Ta4Pd in No. 69 | DFT (r2SCAN) | calculated band gap: 0.00 eV
Mg8Ga in I4/mmm | hybrid DFT (HSE06) | calculated band gap: 0.00 eV